Computed values

gaseous GaMe2(SMe), name: (methanethiolato)dimethylgallium by binary-encounter-Bethe (BEB) theory on Hartree-Fock orbitals with an ωB97M-V threshold (remark: this method missed its lab check) => maximum total electron ionization cross section σ_max 15.6 Å²
gaseous SiMe2Cl, name: chlorodimethylsilicon by binary-encounter-Bethe (BEB) theory on G0W0 levels//ωB97X-D3(BJ) (remark: this method missed its lab check) => maximum total electron ionization cross section σ_max 13.4 Å²